Formula	Case	Theory	Remark	Result
isolated AlN(10-10) slab of 7 cation planes built from the P6_3mc wurtzite phase	bare surfaces	r²SCAN+rVV10	not checked against measurements	polar displacement in the film's middle as a share of the bulk's (along the bulk's direction) 100 %; polar displacement of the cations relative to the anions in the film's middle (in-plane magnitude) 0.590 Å; polar displacement of the cations relative to the anions in the film's middle (out-of-plane magnitude) 0.000 Å
a free-standing (101) film of 8 cation layers cut from polar orthorhombic (Pca21) Hf0.5Zr0.5O2	polar axis c, Hf and Zr in alternate planes, with 1 × (NH2⁻ added on the positive face and H⁺ added on the negative face) per 37 Å² cell	r²SCAN+rVV10	not checked against measurements	polar displacement in the film's middle as a share of the bulk's (along the bulk's direction) 111 %; polar displacement of the cations relative to the anions in the film's middle (in-plane magnitude) 0.225 Å; polar displacement of the cations relative to the anions in the film's middle (toward the positive face) 0.228 Å